Computed values

Q: What does GGA-PBEsol give for half-Heusler TaCoSn?
A: The calculated energy band gap is 1.06 eV.

Task: estimate the r2SCAN meta-GGA result for Ni$_3$Ge$_2$ (Pnma).
Answer: mean atomic volume 12.5 Å^3/atom

Q: What does HSE06 hybrid DFT give for magnesium orthoborate (Mg$_3$(BO$_3$)$_2$) (R$\bar{3}$)?
A: The net spin moment is 0.00 μB per atom.

Q: What does r²SCANh give for LiBeVO4 (I-4)?
A: The mean atomic volume is 10.9 Å^3/atom.

Task: estimate the r²SCAN+rVV10 result for CsZn₄Ga₃Al₂Te₃Se₉ (P1).
Answer: mean atomic volume 26.4 Å^3/atom

Q: What does r2SCAN meta-GGA give for zinc metagermanate (ZnGeO$_3$) (C2/c)?
A: The E$_{form}$ is -1.74 eV/atom.

Task: estimate the r2SCAN meta-GGA result for Ca$_6$Pd$_{16}$Al$_7$ (Fm$\bar{3}$m).
Answer: E$_{form}$ -0.83 eV/atom

Q: What does HSE06 with spin-orbit coupling where it matters, at 300 K give for MgScGaO$_4$ (P2/m)?
A: The density of states effective mass for electrons m$_{de}$ with the HSE06 hybrid functional is 0.41 mₑ.

Q: What does r2SCAN meta-GGA give for the (201) surface of SrRu2O4 (P21/m)?
A: The specific surface energy is 1.09 J m⁻².

Measurements on MgTi2O4 (spinel, Fd-3m) find a density of 4.05 g/cm³ (pycnometry).
Q: What does GGA-PBEsol give for MgTi$_2$O$_4$ (Cmcm)?
A: The crystallographic density D$_x$ is 4.53 g/cm³, the ΔE vs. competing phases is 38 meV per atom and the N(E$_F$) is 0.33 per eV per atom.

Q: What does r²SCAN+rVV10 give for the neutral V$_{I}$ defect in Cs$_7$K$_2$Ag$_3$As$_2$I$_6$ (R$\bar{3}$m)?
A: The change in total supercell magnetisation on introducing a vacancy is 1 μB.

Q: What does r²SCAN, against HSE06's band edges give for As on the Se site in CsDyZnSe₃ (Cmcm) (remark: 4f levels left out)?
A: The E$_A$ − E$_V$ of the dopant is 0.93 eV and the energy separation between the deepest defect level and the nearest band edge is 0.93 eV.